When the TiGeSi(010) surface [Fdd2] (6.4 Å thin film) is calculated with LDA, the work function φ is 4.20 eV.
We ran PBEsol on the (010) surface of WNbO4 [Cmmm] (7.0 Å film) and found that its work function φ is 5.27 eV.
We ran r2SCAN on S on the N site (S_N) in Zr2N [P42/mnm] (on 1 of 8 sublattice sites) and found that its a-axis length is 5.476 Å, its unit cell dimension c is 3.346 Å, its mean dopant–neighbour distance over the 6 closest atoms is 2.444 Å and its relative change in mean atomic volume is 3.547 %.
When a two-dimensional crystal of beta-molybdenum ditelluride (1L) is calculated with PBE+D3(BJ), the enthalpy of formation is -0.13 eV atom⁻¹.
When a two-dimensional crystal of α-molybdenum trichloride (1L) is calculated with rev-vdW-DF2, the computed electronic band gap is 0.46 eV.
We ran PBEsol on potassium zirconate (K2ZrO3) [Pnma] and found that its computed widest band gap in the vicinity of the Fermi level is 3.768 eV and its computed gap between the highest occupied and lowest unoccupied levels is 3.768 eV.
We ran r2SCAN+D3(BJ) on a sheet of AlSe [C2/m] (2 layers) (remark: doubtful) and found that its average spacing between neighboring layers is 5.668 Å.
We ran WC on Hg on the Y site (Hg_Y) in YAlN2 [R-3m] (on 1 of 7 sublattice sites) (remark: doubtful: it includes the strain energy of another functional's geometry) and found that its substitution energy is 5.99 eV.